First-principles data

compound & space group & functional & result \\
\hline
BaSr$_4$Zn$_5$ & No. 123 & r2SCAN meta-GGA & resistivity times mean free path along worst axis 25.3 ×10⁻¹⁶ Ω m² \\
C$_{13}$H$_{11}$ClN$_2$O$_7$ & No. 2 & r²SCAN+rVV10 & electrons per atom (filled shells, C 2p) 2.7; band centre from the valence band top (filled shells, C 2p) -4.47 eV; electrons per atom (filled shells, H 1s) 0.7; band centre from the valence band top (filled shells, H 1s) -5.27 eV; electrons per atom (filled shells, O 2p) 4.6; band centre from the valence band top (filled shells, O 2p) -2.67 eV \\